Calculations on diffusion of the pair of substitutional Ti and a vacancy on Si sites along the (211) twin boundary in C11b WSi2 with PBEsol (remark: not checked against measurements) yield a segregation energy referenced to the identical defect in bulk WSi2 (negative values favor segregation) of -1.89 eV.